- rock-salt NaF: r2SCAN0 (remark: of the electrons alone, at long wavelengths) refractive index 1.32, birefringence 0.000; vs observed: refractive index 1.326 (single crystal, visible)